DFT results

- gate stack of WC, 2.3 nm of HfO₂ and 0.5 nm of interfacial SiO₂ with 1 yttrium atom(s) incorporated in the cap plane and 3 nitrogen atom(s) in the oxygen plane: Tsu-Esaki tunnelling with the PBEsol/HSE06 barrier and PBEsol band mass log10 gate leakage -5.33 A/cm²
- Mg₂Ni₅CuB (I4mm, No. 107): r2SCAN meta-GGA cell volume per atom 11.3 Å³/atom